Calculated properties

## GaAl2BP4 in P3m1
GGA-PBEsol results
calculated Eg (direct): 0.747 eV

## SrMgGa3 in No. 119
HSE12 results
remark: without LO-TO splitting
ω_max(Γ): 247 1/cm

## B2Al2PAs3 in Cm
GGA-PBEsol results
remark: without LO-TO splitting
ω_max(Γ): 658 1/cm

## TaNb2S2Se4 in No. 156
r2SCAN meta-GGA results
remark: doubtful: it includes the strain energy of another functional's geometry
ΔHf: -1.03 eV per atom

## ZrSiC2 in No. 156
SOGGA11 results
remark: doubtful
average electronic part of the relative permittivity: 13.99
n∞ (orientational average): 3.741

## ε-Fe, [0001], [1-100] shear strain component = +1.5%
GGA-PBEsol results
remark: without LO-TO splitting
ω_max(Γ): 342 1/cm

## Be2C3 in No. 58
r2SCAN meta-GGA results
density ρ: 2.192 g/cc
mean NN distance: 1.511 Å
unit-cell edge length a: 4.754 Å
cell parameter along the b axis: 5.477 Å
lattice constant c: 3.146 Å
mean distance d_avg of the 5 nearest atoms from the Be site: 1.962 Å

## Cd4S2SeTe in No. 160
r2SCAN meta-GGA results
density ρ: 5.241 g/cc
mean NN distance: 2.605 Å
unit-cell edge length a: 4.318 Å
lattice constant c: 42.41 Å
mean distance d_avg of the 4 nearest atoms from the Cd site: 2.651 Å